Simulation summary

YSi3 (I4/mmm, no. 139), Cd_Y center (site 2 of 2), 1/8 substitution / PBEsol (remark: doubtful) / substitution energy: 3.28 eV
In6GaSb7 (C2/m), Zn substituting for In (site 1 of 3), 1 in 18 / r2SCAN / substitution energy: 0.49 eV
Zr2Co3Al(10-10) slab (P6_3/mmc, no. 194), 4.4 Å slab / r2SCAN / surface formation energy: 2.20 J/m²
MgHg3S3Se (R3m, no. 160), V_Mg⁰ center, 32-atom cell, chemical potentials of the pure elements / PBEsol / E_form: 4.92 eV